| Formula | Symmetry | Method | Formation energy [eV per atom] |
|---|---|---|---|
| Ag1 Br4 Co1 Na1 | I-4, No. 82 | r²SCAN+U+rVV10 | -0.85 |
| Rh2 V1 Zn1 | Pmmm, No. 47 | r2SCAN meta-GGA | -0.50 |
| ordered Hf1.5Zr0.5Co | Pmc2_1, No. 26 | r2SCAN meta-GGA | -0.21 |
| Cs3 Sc1 Se6 U2 | C2/m, No. 12 | r²SCAN+rVV10 | -1.69 |